The reaction O-MoOCl3* + H2S → O-MoOCl2(SH)* + HCl (co-reactant's ligand exchange; following O-H* + MoOCl4 → O-MoOCl3* + HCl; the grafted Mo is bonded to one O of the surface) on α-cristobalite SiO₂(101) surface with a single-silanol density of 4.9 nm⁻² (surface supercell of 1.63 nm²) was studied in RPBE//r²SCAN+rVV10 (remark: r2SCAN+rVV10 missed its lab check on barriers), where its energy barrier measured from the adsorbed state equals 0.45 eV, its E_TS − E(separated reactants) equals 0.33 eV, its reverse barrier from the adsorbed products equals 0.25 eV and its overall energy barrier including desorption (largest rise from any state to a later one) equals 0.45 eV.